Q: What does r²SCAN give for V2LaSi2C (P4/mmm)?
A: The bulk elastic modulus is 143 GPa.

Q: What does PBE give for AlAsO4 (P2/c)?
A: The bulk elastic modulus is 213 GPa.
Experimentally, AlAsO4 (trigonal, P3121) has a bulk modulus of 36 GPa.

Task: estimate the r²SCAN+rVV10 result for AuScSi (P-6m2).
Answer: bulk elastic modulus 129 GPa

Q: What does r²SCAN give for RbH2PO4 (P21)?
A: The bulk elastic modulus is 24 GPa.